compound; space group; theory; result
barium zirconium titanium oxide Ba3ZrTi2O9; Amm2; GGA-PBEsol; "cell parameter a 4.064 angstrom; lattice constant b 5.706 angstrom; c-axis length 17.12 angstrom; theoretical density 6.216 g/cc; average nearest-neighbour interatomic distance 2.142 angstrom; shortest bond length from Ti to its first coordination sphere 1.930 angstrom"
Ag2CuAl5; Cmmm; r²SCAN; "cell parameter a 5.563 angstrom; lattice constant b 15.85 angstrom; c-axis length 2.835 angstrom; theoretical density 5.505 g/cc; average nearest-neighbour interatomic distance 2.744 angstrom; shortest bond length from Al to its first coordination sphere 2.727 angstrom"